Simulation summary

compound	symmetry	functional	shear modulus [GPa]	Young's modulus [GPa]	experiment
cubic double perovskite barium bismuthate	-	r2SCAN	61	156	-
FeSiN₂	Pna2₁	r2SCAN	96	249	-
FeAlB	Cmcm	r2SCAN	108	269	-
Sr2CoRh	R3m	PBEsol	12	33	-
MnFeB2	Pmn21	PBEsol	176	441	-
CsCl-type ScCu	-	r2SCAN	45	116	-
Ti₅Co₈Rh₂In₅	R-3m	r2SCAN	78	199	-
RbBe₂(BO₃)F₂ (rubidium beryllium fluoroborate)	R32	r2SCAN	39	96	-
HfTi2Mn2H2	I4/mmm	r2SCAN	39	100	-
Li₂Mn₃GeO₆	P-31m	r2SCAN+U	47	124	-
LiSc2O2N	P-3m1	r2SCAN+rVV10	90	222	-
Mg₃VO₄	R-3m	r2SCAN	128	308	-
HgNi5O6	R-3m	r2SCAN+U	36	102	-
Al₂O₃ (aluminium oxide)	P4/m	r2SCAN	66	172	Al2O3 (corundum, R-3c): shear modulus 163.2 GPa (298 K, isotropic average); Al2O3 (phase not stated): Young's modulus 400 GPa (fiber)
Mn11Pb2As6	P-3m1	r2SCAN	26	68	-
NaPb2BiTeSe3	Pmmm	r2SCAN+rVV10	28	72	-